DFT results

The (100) surface of BaIn2Te4 (I422) (16.9 Å film) was studied in HLE17, where its electron affinity equals 5.18 eV.

Sn at the Cu position (SnCu) in chalcopyrite AlCuS2 (substituted fraction x = 1/10) was studied in LDA (remark: doubtful), where its net magnetic moment of the simulation cell (spin only) equals 0.260 Bohr magnetons and its largest local spin magnetic moment μ_spin equals 0.123 Bohr magnetons.

tetragonal InAlPt4Hf4Sb2 (#82) was studied in PET-OMat-S (machine-learned potential), where its polycrystalline shear modulus in the Voigt-Reuss-Hill approximation equals 62.84 GPa, its E_Hill equals 163.8 GPa, its Γ-point frequency of the computational cell's topmost phonon branch equals 288.4 cm^-1, its ΔE_mix vs. I-42d Hf2Pt2InSb and I-42d Hf2Pt2AlSb equals -0.608 meV per atom, its Poisson's ratio νH in the Hill approximation equals 0.303 and its longitudinal wave velocity of the polycrystalline aggregate equals 4.252 km/s.

Within vdW-DF-cx, P at the Mo position (PMo) in MoO3-II (doped with 25% phosphorus) is found to have a net magnetic moment of the simulation cell (spin only) of 1 Bohr magnetons and a largest local spin magnetic moment μ_spin of 0.566 Bohr magnetons.

monoclinic ordered Sn0.5Si0.1Ge0.4 (#8) was studied in r2SCAN, where its density equals 5.332 g/cm³, its mean nearest-neighbour distance equals 2.563 Å, its a equals 22.41 Å, its b lattice parameter equals 4.293 Å, its lattice constant c equals 6.132 Å and its β (conventional cell) equals 105.6 °.

N at the O position (NO) (6-fold site) in tetragonal NpNa4O5 (#87) (substituted fraction x = 1/15) was studied in PBEsol+U+SOC (remark: doubtful: the moment doesn't fit the electron count, so bands are partly filled on this k-mesh), where its calculated maximum bandgap in the neighbourhood of the Fermi energy equals 1.875 eV and its calculated electronic gap between occupied and empty levels equals 0.066 eV.

monoclinic Y2MgF8 (#12) was studied in SevenNet-l3i5+D3(BJ) (machine-learned potential), where its enthalpy of formation equals -4.01 eV per atom.

Si at the Sb position (SiSb) in cubic IrSbTe (#198) (substituted fraction x = 1/8) was studied in r2SCAN (remark: doubtful), where its energy of substitution equals 0.93 eV.

Ge at the Ga position (GeGa) (site 2 of 2) in orthorhombic Al2Ga3B3P8 (#16) (substituted fraction x = 1/6) was studied in HSE03, where its calculated maximum bandgap in the neighbourhood of the Fermi energy equals 1.168 eV and its calculated electronic gap between occupied and empty levels equals 0.000 eV.

A neutral Ge-on-Al antisite in YAlGe (I4/mmm) (30-atom cell, from the pure elements) was studied in PET-OMAD-S (machine-learned potential), where its E_f equals 0.37 eV.

The (010) surface of HfTi2GeO8 (Immm) (9.7 Å film) was studied in r²SCAN+D3(BJ)-ATM, where its electron affinity equals 5.69 eV.

An isolated sheet of orthorhombic NdBr3 (#63) (1 monolayer) was studied in rVV10+SOC, where its ionisation energy equals 6.67 eV.